First-principles data

- bilayer of GaSe-type Ga2SSe (S-Ga-Ga-Se from the bottom) on SnS2 in AbC CaaC stacking, sites lettered from the bottom, anions in capitals, strained to a common lattice: DFT-LDA (remark: not checked against measurements) energy relative to AbC AbbA stacking 66.95 meV per unit cell, d_int (distance between the layers' facing atomic planes) 3.673 angstrom, electrostatic potential offset between vacuum plateaus (top minus bottom) 243.4 mV